Computed values

crystal & symmetry & theory & formation enthalpy [eV/atom] \\
\hline
Y$_{6}$SbAs$_{3}$P$_{2}$ & C2/m, No. 12 & r2SCAN & -1.74 \\
C$_{4}$H$_{7}$LiO$_{2}$ & P2$_{1}$/c, No. 14 & r2SCAN+rVV10 & -0.64 \\
La$_{2}$MgZn$_{3}$ & P-3m1, No. 164 & r2SCAN & -0.31 \\
La2GaSi2 & C2/m & r2SCAN & -0.77 \\